DFT results

Q: What does ωB97M-V//ωB97X-D3(BJ) give for the gas-phase dissociation TeCl(NMe2)⁺ → Te(NMe2) + Cl⁺ (remark: not checked against measurements)?
A: The E_diss at 0 K is 7.85 eV.

Task: estimate the PBE0-D3(BJ)//ωB97X-D3(BJ) result for the gas-phase ion-pair formation e⁻ + Al(SiMe3)Cl2 → AlCl2⁻ + SiMe3⁺ + e⁻ (remark: not checked against measurements).
Answer: thermochemical threshold Eth(0 K) 7.00 eV

Q: What does transition-state theory on optB88-vdW//r2SCAN+rVV10 give for the reaction Ru(cymene)(chd) → Ru(cymene)* + chd* (Ru(cymene)(chd) = (1,3-cyclohexadiene)(p-cymene)ruthenium) at a full inhibitor layer of bis(dimethylamino)dimethylsilane (bound by SiMe2(NMe2)2 → SiC6H17N2* + ½ H2; 1.9 per nm²) on clean Ru(0001) (1.57 nm² cell, gas at 10 Pa) (remark: not checked against measurements; from a constrained structure, not a true saddle; the final products' energy is unknown; the inhibitors move aside, over an unknown barrier; the top may be a constrained point on the way into the layer; with estimated vibrations)?
A: The base-10 logarithm of the per-site net rate in s⁻¹ at 150 °C, assuming no competing reactions is -46.3, the base-10 logarithm of the per-site net rate in s⁻¹ at 250 °C, assuming no competing reactions is -38.0 and the base-10 logarithm of the per-site net rate in s⁻¹ at 350 °C, assuming no competing reactions is -32.3.

Task: estimate the r2SCAN ΔSCF on r2SCAN+rVV10 geometries result for a surface Mo atom (bonded to 10 Mo, and to C, O and Co of the adsorbate; 0.1 Å above the adsorbate-free surface's top heavy atom) beside the adsorbed product of the step Co(C5H5)(CO)* → Co(C5H5)* + CO* (earlier: CoCp(CO)2 dissociates at its bond to CO) on clean Mo(110) (coverage 0.89 per nm²) (remark: its lab check passed, but had no case like this; the product may have lower forms).
Answer: EB(Mo 3d5/2) (EF = 0, calibrated to one experimental line) 227.87 eV, Mo 3d5/2 core-level shift with respect to the substrate line -0.02 eV, initial-state contribution to the Mo 3d5/2 core-level shift relative to the substrate peak 0.11 eV and Mo 3d5/2 core-level shift from the substrate line (final-state part only) -0.13 eV

Q: What does PBE0-D3(BJ)//ωB97X-D3(BJ) give for the gas-phase dissociative ionization e⁻ + MoCpCl(CO)2 → MoCpCl(CO) + CO⁺ + 2 e⁻ (remark: not checked against measurements; a ground state's spin is unsure)?
A: The thermochemical threshold Eth(0 K) is 15.60 eV.

Q: What does r²SCAN give for m-HfO2 (P21/c) with 12.5 cat.% Si filling consecutive cation layers one by one along the polar phase's a axis (stress-free, Hf28Si4O64 cell) (remark: not checked against measurements)?
A: The average ion-clamped dielectric constant ε∞ is 4.41.

Q: What does r2SCAN+rVV10 give for scandium-doped wurtzite AlN (16.7% of cation sites) ((0001) film at +3% biaxial strain, one quasi-random Al40Sc8N48 cell)?
A: The volume per cation is 22.53 Å3, the c/a lattice parameter ratio is 1.481, the mean internal coordinate u is 0.4007 and the in-plane film stress, averaged over the two in-plane directions (tensile > 0) is 10.3 GPa.

Task: estimate the rev-vdW-DF2 result for the reaction BBB* → B2* + B* on Al/Ir-terminated IrAl(110) (remark: not checked against measurements).
Answer: energy of reaction with all species adsorbed separately 0.25 eV

Q: What does rev-vdW-DF2 give for CH3CH(CH3)CH3 adsorbed on Si-terminated tetragonal WSi2(112) (remark: this method missed its lab check)?
A: The energy of adsorption (negative = exothermic) is -0.41 eV and the E_form using CH4 gas and H2 gas as references is 1.49 eV.

Q: What does HSE06 on r2SCAN geometries give for an O atom (bonded to 3 In; 2.89 Å from the defect) at an O vacancy (charge +2; the missing O was bonded to 4 In; nearest metals In at 2.3 Å, In at 2.3 Å, In at 2.5 Å, In at 2.6 Å and Ga at 3.7 Å) in amorphous In-Ga-Zn oxide (In:Ga:Zn = 4:1:1) (remark: such values missed their lab check; a learned potential made the glass)?
A: The NQCC C_Q for ¹⁷O is 5.73 MHz.

Task: estimate the r²SCAN result for an O atom (bonded to 1 In and 2 Ga; 2.78 Å from the defect) at an O vacancy holding one H (charge -1; as H on metal; the missing O was bonded to 1 Ga and 2 Zn; nearest metals Ga at 1.8 Å, Zn at 2.0 Å, Zn at 2.6 Å, Zn at 3.2 Å and Zn at 3.7 Å) in amorphous multicomponent oxide with In, Ga and Zn cations in a mole ratio of 1:1:2 (remark: such values missed their lab check; a learned potential made the glass; it may ionize in a larger cell; metals trap two of the electrons, and in HSE06 such forms are almost never as stable as charge +1; includes a lasting rearrangement of the glass).
Answer: NQCC C_Q for ¹⁷O 5.86 MHz and EFG asymmetry parameter η 0.66

Task: estimate the G₀W₀@r2SCAN + r2SCAN relaxation energies result for Al on C's site in 3C-SiC [F-43m] (remark: a charge may not be stable; an unsure finite-size correction; not converged with the cell's size; not checked against measurements).
Answer: (5+/4+) defect level above the top of the valence band 0.06 eV